Compound & Space group & Method & Result \\
\hline
tetragonal As$_{2}$O$_{5}$ & - & r2SCAN & mean on-site force constant Φ$_{ii}$ of As 652 N/m; mean on-site force constant Φ$_{ii}$ of O 302 N/m \\
Ba$_{2}$MgBiSb & #36 & r2SCAN+rVV10 & mean on-site force constant Φ$_{ii}$ of Ba 58 N/m; mean on-site force constant Φ$_{ii}$ of Mg 57 N/m; mean on-site force constant Φ$_{ii}$ of Bi 71 N/m; mean on-site force constant Φ$_{ii}$ of Sb 70 N/m \\